DFT results

Q: What does MS-B86bl give for a $\mathrm{In_{Ge}}$ center (site 4 of 4) in monoclinic Ge$_7$Sn$_5$ (P2) (1 in every 14 substituted)?
A: The D(E) averaged from about 0.4 eV below to about 0.4 eV above E$_F$ is 0.151 states/eV per atom.

Q: What does GGA-PBEsol give for tetragonal Pt$_2$SnU$_2$ (P4/mbm)?
A: The D(E) averaged from about 0.4 eV below to about 0.4 eV above E$_F$ is 2.433 states/eV per atom, the electron spin polarization in an energy window around E$_F$ is 69.73 % and the maximum local spin moment is 1.617 μB.

Task: estimate the BLYP result for a $\mathrm{Ge_{Ru}}^{0}$ center in tetragonal Ca$_2$Ge$_2$NiRu (P-4m2) (simulation box of 24 atoms).
Answer: D(E) averaged from about 0.4 eV below to about 0.4 eV above E$_F$ 0.587 states/eV per atom

Q: What does optPBE-vdW give for tetragonal Ir$_2$Mg$_2$Si (P4/mbm)?
A: The D(E) averaged from about 0.4 eV below to about 0.4 eV above E$_F$ is 0.425 states/eV per atom.

Q: What does MS1 give for SrNb5O8 (P4/m)?
A: The D(E) averaged from about 0.4 eV below to about 0.4 eV above E$_F$ is 0.166 states/eV per atom.

Q: What does r²SCAN give for a neutral Ag vacancy (site 4 of 5) in Au5Ag7 (Pmm2) (36-atom cell)?
A: The D(E) averaged from about 0.4 eV below to about 0.4 eV above E$_F$ is 0.268 states/eV per atom.

Task: estimate the LDA result for Zn substituting for Pt (next to 2 Pt, 4 Si, 4 Ti and 2 Zr) in ZrTiPt2Si2 (Pmc21) (1 in 8).
Answer: D(E) averaged from about 0.4 eV below to about 0.4 eV above E$_F$ 0.463 states/eV per atom

Q: What does HSE06 give for a $\mathrm{V_{Ba}}^{0}$ center in tetragonal Ag$_3$Ba$_2$Bi$_4$Y (P-4m2) (simulation box of 30 atoms)?
A: The D(E) averaged from about 0.4 eV below to about 0.4 eV above E$_F$ is 0.237 states/eV per atom.

Task: estimate the LDA result for a $\mathrm{B_{Si}}$ center (site 10 of 10) in triclinic Si$_5$Sn$_2$ (P1) (1 in every 20 substituted).
Answer: D(E) averaged from about 0.4 eV below to about 0.4 eV above E$_F$ 0.110 states/eV per atom

Task: estimate the HSE06 result for a $\mathrm{Mo_{Nb}}^{0}$ center in tetragonal MoNb$_2$W (P4/mmm) (simulation box of 32 atoms).
Answer: D(E) averaged from about 0.4 eV below to about 0.4 eV above E$_F$ 0.557 states/eV per atom

Q: What does r²SCAN+SOC give for a neutral Al vacancy (site 5 of 6) in Ga2Al6N7P (P3m1) (48-atom cell)?
A: The D(E) averaged from about 0.4 eV below to about 0.4 eV above E$_F$ is 0.070 states/eV per atom.

Q: What does r²SCAN+SOC give for Ga substituting for Zn in Nb6WZn (I4/mmm) (1 in 4)?
A: The D(E) averaged from about 0.4 eV below to about 0.4 eV above E$_F$ is 0.948 states/eV per atom.

Q: What does HSE06 give for tetragonal Fe$_3$IrSi$_4$Sr$_4$ (P-4m2)?
A: The D(E) averaged from about 0.4 eV below to about 0.4 eV above E$_F$ is 0.475 states/eV per atom.

Q: What does HSE06 give for a $\mathrm{Cd_{Al}}$ center (next to 1 Al) in monoclinic Al$_4$Ca$_5$ (C2/m) (1 in every 16 substituted)?
A: The D(E) averaged from about 0.4 eV below to about 0.4 eV above E$_F$ is 0.564 states/eV per atom.

Task: estimate the HSEsol result for a $\mathrm{Pd_{Au}}$ center (site 1 of 2) in tetragonal Ag$_{12}$Au$_3$Cu (P4/mmm) (1 in every 6 substituted).
Answer: D(E) averaged from about 0.4 eV below to about 0.4 eV above E$_F$ 0.249 states/eV per atom

Q: What does r²SCAN+D3(BJ)+SOC give for a $\mathrm{Mg_{Ag}}$ center in rhombohedral Ag$_2$AlCuSc$_4$ (R-3m) (1 in every 8 substituted)?
A: The D(E) averaged from about 0.4 eV below to about 0.4 eV above E$_F$ is 0.753 states/eV per atom.